Computed values

ordered Hf0.75Zr0.25O2 in C2/m, #12, neutral missing Hf atom (v_Hf) (site 2 of 2), 36-atom cell / r2SCAN+rVV10 / calculated widest gap near the Fermi level: 3.181 eV / calculated gap between filled and empty levels: 0.804 eV
In2Al3P2As3 in Cm, #8, Be at the Al position (Be_Al) (next to 1 As and 3 P), 1 in 15 / hybrid DFT (HSE06) / calculated widest gap near the Fermi level: 1.895 eV / calculated gap between filled and empty levels: 0.000 eV
In5GaP5As in Cm, #8, Zn at the In position (Zn_In) (site 1 of 5), 1 in 15 / DFT (r2SCAN) / calculated widest gap near the Fermi level: 0.940 eV / calculated gap between filled and empty levels: 0.000 eV
BeCu2SnSe4 in I-4, Ga substituting for Sn, 1 in 4 / hybrid DFT (HSE06) / calculated widest gap near the Fermi level: 1.225 eV / calculated gap between filled and empty levels: 0.000 eV
Cd2Zn4S5Se in Cm, #8, neutral interstitial Se (Se_i), 36-atom cell / DFT (r2SCAN) / calculated widest gap near the Fermi level: 1.243 eV / calculated gap between filled and empty levels: 1.243 eV
PbC4O4 in I41/amd, #141 / hybrid DFT (HSE06) / calculated widest gap near the Fermi level: 4.539 eV / calculated gap between filled and empty levels: 4.539 eV
Ge7S2Se4Te in Cm / HSEsol / calculated widest gap near the Fermi level: 0.340 eV / calculated gap between filled and empty levels: 0.340 eV
MnTa2F12, free-standing 2D crystal / HSEsol / calculated widest gap near the Fermi level: 5.423 eV / calculated gap between filled and empty levels: 5.423 eV / largest spin moment on one atom: 4.656 μB
Mg3Zn4O7 in C2, #5 / DD-r2SCANH / calculated widest gap near the Fermi level: 4.879 eV / calculated gap between filled and empty levels: 4.879 eV
ordered Hg0.6Zn0.4Se in Cm, #8, Li at the Hg position (Li_Hg) (site 2 of 3), 1 in 9 / hybrid DFT (HSE06) / calculated widest gap near the Fermi level: 0.927 eV / calculated gap between filled and empty levels: 0.000 eV
Ba2Sc2O5 in P4/mmm, #123 / optB88-vdW / calculated widest gap near the Fermi level: 1.504 eV / calculated gap between filled and empty levels: 1.504 eV
Cd2Zn2S3Se in Fmm2, #42 / hybrid DFT (HSE06) / calculated widest gap near the Fermi level: 2.285 eV / calculated gap between filled and empty levels: 2.285 eV
YSc5AlN7 in Cm, neutral Y-on-Sc antisite (site 4 of 5), 28-atom cell / r2SCAN+rVV10 / calculated widest gap near the Fermi level: 0.550 eV / calculated gap between filled and empty levels: 0.550 eV
MgCd2HgS4 in Pm, #6, Sb at the Mg position (Sb_Mg), 1 in 4 / hybrid DFT (HSE06) / calculated widest gap near the Fermi level: 1.685 eV / calculated gap between filled and empty levels: 0.000 eV
KYIn2I6 in R3, #146, neutral missing I atom (v_I) (4-fold site), 30-atom cell / DSH (remark: doubtful) / calculated widest gap near the Fermi level: 2.097 eV
ordered Sr0.75Ca0.25S in Cmmm, #65, As at the S position (As_S) (next to 1 Ca and 5 Sr), 1 in 16 / r2SCAN+D4 / calculated widest gap near the Fermi level: 1.583 eV / calculated gap between filled and empty levels: 0.456 eV